[GGA-PBE] MnReNi4In2 (P4/mmm) (remark: doubtful: the cell and its end members may not have kept one structure): enthalpy of mixing ΔH_mix from the Fm-3m end members MnNi2In and ReNi2In = -35.61 meV atom⁻¹